DFT results

Task: estimate the Boltzmann equation in r²SCAN+U result for A-site-ordered perovskite YCu3Cr4O12 (temperature: 900).
Answer: mean phonon Γ/ω at 900 K (r2SCAN+U BTE) 3.28 %